GGA-PBEsol predicts that the band of the skeletal bend at CH bonded to two C (the lower in wavenumber of 2 such; one mode per cell) at the reacting site after the step O-H* + SiPh(OMe)3 → O-SiPh(OMe)2* + MeOH on α-cristobalite SiO2(101) with 4.9 single silanols per nm² (1.6 nm² cell) (remark: not checked against measurements; the product may have lower forms; rough, from few k-points) has an IR intensity per cell summed over both in-plane directions of 0.1 km/mol.

rev-vdW-DF2 gives the band of the bend of CH bonded to three C (the higher in wavenumber of 2 such; 24 modes per cell) on diamond(100)-(2×1), with one H on each dimer atom (cell area 1.0 nm²) (remark: not checked against measurements) a surface-normal component of the infrared intensity per cell of 0.0 km/mol.

GGA-PBEsol predicts that the band of the O-H stretch of hydrogen-bonded OH bonded to two Hf (one mode per cell) at the reacting site before the step O-H* + ZnEt2 → O-ZnEt* + C2H6 on hydroxylated monoclinic HfO2(-111), with 2.3 terminal OH and 2.3 bridging OH per nm² (1.3 nm² cell) (remark: not checked against measurements) has a surface-normal component of the infrared intensity per cell of 47 km/mol.

GGA-PBEsol predicts that the band of the Si-F stretch of F bonded to Si (one mode per cell) on F/Si(111) at 1 ML coverage (one F atop each surface Si) (cell area 1.2 nm²) (remark: not checked against measurements; an idealized termination; rough, from few k-points) has an IR intensity per cell summed over both in-plane directions of 0.0 km/mol.

GGA-PBEsol predicts that the band of the rock of CH3 bonded to N (the highest in wavenumber of 4 such; 2 modes per cell) at the reacting site after the step N-H* + HfCp(NMe2)3 → N-Hf(C5H5)(NMe2)2* + HNMe2 on NH2/NH-terminated β-Si3N4(0001) (6.0 NH2 nm⁻², 6.0 NH nm⁻²) (cell area 1.5 nm²) (remark: not checked against measurements; the product may have lower forms; rough, from few k-points) has an IR intensity per cell summed over both in-plane directions of 84 km/mol.

GGA-PBEsol predicts that the band of the O-H stretch of OH bonded to Ge (the higher in wavenumber of 2 such; one mode per cell) at the reacting site after the step O-H* + HfCl4 → O-HfCl3* + HCl on Ge(100)-(2×1):H,OH (one of each per dimer, OH at the same end of every dimer in a row) (cell area 1.3 nm²) (remark: not checked against measurements; the product may have lower forms; rough, from few k-points) has an IR intensity per cell summed over both in-plane directions of 3.6 km/mol.